First-principles data

Fe3Ga [Pm-3n], Pb on the Ga site, substitution level 1/8 / GGA-PBEsol / density of states within about 0.4 eV of the Fermi energy: 0.740 states/eV per atom / electron spin polarization in an energy window around EF: -13.06 % / highest spin magnetic moment among all atomic sites: 2.246 μ_B